{"compound": "(10-10)-oriented hexagonal Hf3Nb2Ga3 surface", "space_group": "P6_3/mcm", "system": "Ga-terminated, with Nb beneath", "method": "DFT (r2SCAN)", "outward displacement of the outermost Ga atoms relative to the slab centre [Å]": 0.05}
{"compound": "(101)-oriented orthorhombic Sr3Fe2O5 surface", "space_group": "Immm", "system": "terminated by half a plane of O, with FeO, O and Sr beneath", "method": "r²SCAN+U", "outward displacement of the outermost O atoms relative to the slab centre [Å]": -0.44}
{"compound": "(100)-oriented monoclinic ordered TiGe0.5Si0.5 surface", "space_group": "P2_1/m", "system": "TiSi-terminated, with Ge beneath", "method": "DFT (r2SCAN)", "outward displacement of the outermost Si atoms relative to the slab centre [Å]": -0.04, "outward displacement of the outermost Ti atoms relative to the slab centre [Å]": -0.17}
{"compound": "(100)-oriented Rh2O3(II)-type diiron trioxide surface", "system": "O-terminated, with Fe beneath", "method": "r²SCAN+U", "outward displacement of the outermost O atoms relative to the slab centre [Å]": -0.07}
{"compound": "(111)-oriented elpasolite Cs2NaBiF6 surface", "space_group": "Fm-3m", "system": "terminated by half a plane of Na, with CsF3 beneath", "method": "DFT (r2SCAN)", "outward displacement of the outermost Na atoms relative to the slab centre [Å]": -0.29}
{"compound": "EuAl2", "space_group": "Fd-3m", "system": "(100) surface, ending in half a plane of Al over Eu", "method": "DFT (r2SCAN)", "outward displacement of the outermost Al atoms relative to the slab centre [Å]": -0.26}
{"compound": "(100)-oriented tetragonal GaRuSbO6 surface", "space_group": "P4_2nm", "system": "terminated by O (out of 3 O), with 2 O (out of 3 O) and GaRuSb beneath", "method": "DFT (r2SCAN)", "outward displacement of the outermost O atoms relative to the slab centre [Å]": 0.12}
{"compound": "Bi3SbSe3", "space_group": "P21/m", "system": "(001) surface, ending in BiSe2 over 2 Bi", "method": "r²SCAN+rVV10", "outward displacement of the outermost Bi atoms relative to the slab centre [Å]": -0.06}
{"compound": "(110)-oriented tetragonal RuAl2 surface", "space_group": "I4/mmm", "system": "RuAl2-terminated, with RuAl2 beneath", "method": "DFT (r2SCAN)", "outward displacement of the outermost Al atoms relative to the slab centre [Å]": 0.03, "outward displacement of the outermost Ru atoms relative to the slab centre [Å]": -0.09}
{"compound": "NbRh", "space_group": "Pmma", "system": "(100) surface, ending in NbRh over NbRh", "method": "DFT (r2SCAN)", "outward displacement of the outermost Nb atoms relative to the slab centre [Å]": 0.12, "outward displacement of the outermost Rh atoms relative to the slab centre [Å]": -0.16}
{"compound": "(11-1)-oriented monoclinic Pt3Ge surface", "space_group": "C2/m", "system": "Pt-terminated, with PtGe beneath", "method": "DFT (r2SCAN)", "outward displacement of the outermost Pt atoms relative to the slab centre [Å]": -0.23}
{"compound": "Nb2C", "space_group": "P-3m1", "system": "(10-10) surface, ending in Nb over C", "method": "DFT (r2SCAN)", "outward displacement of the outermost Nb atoms relative to the slab centre [Å]": -0.25}